{"compound": "PbSi₅Ge₄C₂", "space_group": "Cm", "system": "+1.5% biaxial strain in the (001) plane, other dimensions held", "method": "LDA", "density of states within about 0.4 eV of the Fermi level [states/eV per atom]": 0.119}
{"compound": "Sn₄Si₄C₅Ge₃", "space_group": "P3m1", "system": "+1.5% biaxial strain in the (10-10) plane", "method": "rev-vdW-DF2", "density of states within about 0.4 eV of the Fermi level [states/eV per atom]": 0.149, "energy relative to the unstrained cell [meV/atom]": 3.557, "mean in-plane stress, positive in tension [GPa]": 2.059}
{"compound": "TaW₂MoS₈", "space_group": "Pmm2", "system": "-1% uniaxial strain along [100]", "method": "rev-vdW-DF2", "density of states within about 0.4 eV of the Fermi level [states/eV per atom]": 0.277, "energy relative to the unstrained cell [meV/atom]": 1.314, "uniaxial stress, positive in tension [GPa]": -2.205}
{"compound": "CaPb9Co2", "space_group": "P6/mmm", "method": "LDA", "density of states within about 0.4 eV of the Fermi level [states/eV per atom]": 0.734, "largest spin moment on one atom [μB]": 0.000}
{"compound": "Pt₈Ge₃Si₅", "space_group": "Pm", "system": "+1% biaxial strain in the (001) plane", "method": "PW91", "density of states within about 0.4 eV of the Fermi level [states/eV per atom]": 0.271}
{"compound": "IrCo₂", "space_group": "P3m1", "system": "-1% biaxial strain in the (0001) plane", "method": "PBE", "density of states within about 0.4 eV of the Fermi level [states/eV per atom]": 1.145, "largest spin moment on one atom [μB]": 1.704, "energy relative to the unstrained cell [meV/atom]": 4.378, "mean in-plane stress, positive in tension [GPa]": -5.779}
{"compound": "W3MoTe8", "space_group": "Pm", "system": "+1% biaxial strain in the (001) plane", "method": "PBE+D3(BJ)", "density of states within about 0.4 eV of the Fermi level [states/eV per atom]": 0.324, "energy relative to the unstrained cell [meV/atom]": 2.382, "mean in-plane stress, positive in tension [GPa]": 1.578}
{"compound": "ScBN₂", "space_group": "Amm2", "method": "PBEsol", "density of states within about 0.4 eV of the Fermi level [states/eV per atom]": 0.044}
{"compound": "IrCo₃Si₈", "space_group": "Cmmm", "method": "PBE", "density of states within about 0.4 eV of the Fermi level [states/eV per atom]": 0.319}
{"compound": "Nb₂WMoS₈", "space_group": "Cm", "system": "-2.4% biaxial strain in the (100) plane", "method": "LDA", "remark": "doubtful", "density of states within about 0.4 eV of the Fermi level [states/eV per atom]": 0.442}
{"compound": "NbV₃O₈", "space_group": "Cmmm", "system": "+3.38% shear strain between [001] and [010]", "method": "PBE", "density of states within about 0.4 eV of the Fermi level [states/eV per atom]": 0.432, "spin polarisation near the Fermi level [%]": 88.16, "largest spin moment on one atom [μB]": 1.284}
{"compound": "Mo3ReS5Se3", "space_group": "P3m1", "system": "+2.4% uniaxial strain along [11-20], other dimensions held", "method": "r2SCAN+D3(BJ)", "density of states within about 0.4 eV of the Fermi level [states/eV per atom]": 0.298, "energy relative to the unstrained cell [meV/atom]": 4.714, "uniaxial stress, positive in tension [GPa]": 3.142}